Calculations on a freestanding sheet of MgNi3F8 (R-3m) (1 monolayer) with rev-vdW-DF2 yield a heat of formation of -2.12 eV per atom.
Calculations on TiMoSn (I4/mmm) with LDA (remark: doubtful: it includes the strain energy of another functional's geometry) yield a heat of formation of -0.17 eV per atom.
Calculations on SrCa3Zr4N8 (C2/m) with r2SCAN yield a heat of formation of -1.52 eV per atom.
Calculations on Sr2CaLaTe4 (P2/m) with PBEsol yield a heat of formation of -1.66 eV per atom.